A neutral H interstitial in RbMgIrCl6 (P312) (27-atom cell, from the pure elements) was studied in DFT-LDA (remark: doubtful: it includes the strain energy of another functional's geometry), where its E$_{form}$ equals 0.63 eV.
A neutral Ga interstitial in Zr4AuGa (P4/mcc) (24-atom cell, from the pure elements) was studied in OFR2 (remark: doubtful: it includes the strain energy of another functional's geometry), where its E$_{form}$ equals 1.05 eV.
A neutral La vacancy (V$_{La}$) in FeLa$_{2}$BaS$_{5}$ (I4/mcm, no. 140) (36-atom supercell, referenced to the pure elements) was studied in DFT (PBEsol) (remark: doubtful: it relaxed to a cell whose proportions differ from the given one's by over 8%), where its E$_{form}$ equals 5.72 eV.
Within DFT (r2SCAN), a neutral O interstitial in UO2 (Fm-3m) (24-atom cell, O-rich) (remark: doubtful: the cell isn't fully relaxed) is found to have an E$_{form}$ of -4.00 eV.
A neutral As-on-P antisite (As$_{P}$) in ordered ScP$_{0.5}$As$_{0.5}$ (P4/mmm, no. 123) (32-atom supercell, referenced to the pure elements) was studied in DFT (r2SCAN), where its E$_{form}$ equals 0.15 eV.
Within optB88-vdW, a neutral Sc-on-Ba antisite (Sc$_{Ba}$) (site 2 of 2) in Bi$_{2}$ScBa$_{3}$O$_{9}$ (P-3m1, no. 164) (30-atom supercell, referenced to the pure elements) (remark: doubtful: it includes the strain energy of another functional's geometry) is found to have an E$_{form}$ of 1.01 eV.
A neutral Br vacancy (V$_{Br}$) (next to 8 Br, 2 La, 1 Na and 1 Sr) in LaSrNaBr$_{6}$ (P3, no. 143) (27-atom supercell, referenced to the pure elements) was studied in PET-OMat-S (machine-learned potential), where its E$_{form}$ equals 2.80 eV.
A neutral Ir vacancy (8-fold site) in RuIr2NiAl4 (P4mm) (32-atom cell, from the pure elements) was studied in DFT-LDA (remark: doubtful: it includes the strain energy of another functional's geometry), where its E$_{form}$ equals 2.46 eV.
Within MACE-MPA-0 (machine-learned potential), a neutral Ta vacancy (V$_{Ta}$) in TaZrAlO$_{6}$ (P4$_{2}$nm, no. 102) (36-atom supercell, referenced to the pure elements) is found to have an E$_{form}$ of 16.55 eV.
A neutral O vacancy (V$_{O}$) (site 2 of 2) in As$_{2}$OS$_{2}$ (P1, no. 1) (30-atom supercell, referenced to the pure elements) was studied in r2SCAN+D3(BJ), where its E$_{form}$ equals 2.74 eV.
Within r2SCAN+rVV10, a neutral Sb-on-Co antisite (Sb$_{Co}$) (4-fold site) in Co$_{6}$MgSbAs$_{3}$ (P-6m2, no. 187) (33-atom supercell, referenced to the pure elements) (remark: doubtful: it includes the strain energy of another functional's geometry) is found to have an E$_{form}$ of 3.33 eV.
Within DFT-LDA, a neutral N vacancy (site 3 of 3) in In4N3P (P3m1) (32-atom cell, from the pure elements) (remark: doubtful: it includes the strain energy of another functional's geometry) is found to have an E$_{form}$ of 2.25 eV.
Within N12, a neutral Rh vacancy (V$_{Rh}$) in RhY$_{2}$Mg (P4/mmm, no. 123) (32-atom supercell, referenced to the pure elements) (remark: doubtful: it includes the strain energy of another functional's geometry) is found to have an E$_{form}$ of 1.97 eV.
A neutral Ga vacancy (site 6 of 6) in Ga6AlP3As4 (Imm2) (28-atom cell, from the pure elements) was studied in MACE-MPA-0 (machine-learned potential), where its E$_{form}$ equals 3.01 eV.
Within AM05, a neutral Zr-on-Na antisite (Zr$_{Na}$) in ZrAu$_{3}$NaTe$_{4}$ (P-43m, no. 215) (36-atom supercell, referenced to the pure elements) (remark: doubtful: it includes the strain energy of another functional's geometry) is found to have an E$_{form}$ of 2.85 eV.
A neutral Pd vacancy (next to 12 Pd) in TaPd7 (C2/m) (32-atom cell, Pd-rich) was studied in MACE-MPA-0 (machine-learned potential), where its E$_{form}$ equals 1.26 eV.
Within hybrid DFT (HSE06), a neutral Se vacancy (next to 3 Zr) in LiZrMn2Se6 (P-3m1) (30-atom cell, from the pure elements) (remark: doubtful: it includes the strain energy of another functional's geometry) is found to have an E$_{form}$ of 3.03 eV.
A neutral Sb-on-In antisite (Sb$_{In}$) in InAgAu$_{2}$Sb (P3m1, no. 156) (30-atom supercell, referenced to the pure elements) was studied in DFT (PBEsol), where its E$_{form}$ equals 0.43 eV.
A neutral F self-interstitial (F$_{i}$) in CrSrF$_{5}$ (C2/c, no. 15) (28-atom supercell, referenced to the pure elements) was studied in DFT (PBEsol), where its E$_{form}$ equals -1.37 eV.
A neutral S vacancy (V$_{S}$) (next to 2 Cu and 1 S) in CuAgS$_{6}$ (P-1, no. 2) (32-atom supercell, referenced to the pure elements) was studied in r2SCAN+D3(BJ), where its E$_{form}$ equals 0.64 eV.
Within hybrid DFT (HSE06), a neutral Au-on-Mg antisite (Au$_{Mg}$) in AgAu$_{2}$Mg$_{2}$ (P4/mbm, no. 127) (30-atom supercell, referenced to the pure elements) (remark: doubtful: it includes the strain energy of another functional's geometry) is found to have an E$_{form}$ of 1.04 eV.
A neutral Al vacancy (V$_{Al}$) in AlGa$_{3}$Ca (I4mm, no. 107) (25-atom supercell, referenced to the pure elements) was studied in hybrid DFT (HSE06) (remark: doubtful: it includes the strain energy of another functional's geometry), where its E$_{form}$ equals 0.48 eV.
Within DFT (PBEsol), a neutral Ge vacancy (V$_{Ge}$) in PtTi$_{6}$Ge$_{2}$ (P-62m, no. 189) (27-atom supercell, referenced to the pure elements) is found to have an E$_{form}$ of 4.07 eV.
A neutral C interstitial in HfIn2 (P4/mmm) (24-atom cell, Hf-rich) was studied in hybrid DFT (HSE06) (remark: doubtful: it includes the strain energy of another functional's geometry), where its E$_{form}$ equals -0.34 eV.